First-principles data

Crystal & System & Method & Remark & Quadrupole coupling C_Q of ²H [MHz] & Field-gradient asymmetry η \\
\hline
underdense amorphous InGaZnO4 of density 5.53 g/cm³ & H atom (of a hydroxyl; nearest O at 0.990 and 1.65 Å; its O has In at 2.10 Å (which has 5 O), In at 2.10 Å (6 O)) at interstitial H (charge +1; as a hydroxyl; nearest metals Ga at 2.5 Å, In at 2.7 Å, In at 2.7 Å, In at 2.8 Å and Zn at 3.1 Å) & r²SCAN & such values missed their lab check, which had only other elements; a learned potential made the glass & 0.212 & 0.04 \\